{"compound": "MnFe6Sc4GaO18", "space_group": "P21/c", "method": "r2SCAN+U+rVV10", "formation energy from the elements [eV per atom]": -2.46}
{"compound": "Ca2Y3Co5C5", "space_group": "P-4", "method": "r2SCAN", "formation energy from the elements [eV per atom]": -0.19}